Computed values

[r²SCAN] Sc2GeO4 (R-3m): lattice constant a = 3.242 Å, lattice constant c = 30.45 Å, density = 4.071 g/cm³, mean distance to the nearest neighbour = 2.154 Å, shortest distance from O to its first shell of neighbours = 2.008 Å, longest distance from O to its first shell of neighbours = 2.372 Å